Simulation summary

compound  system  method  vertical ionization energy [eV]
gaseous BH(NMe2)2  name: bis(dimethylamino)borane  B2GP-PLYP-D3(BJ)//ωB97X-D3(BJ)  7.78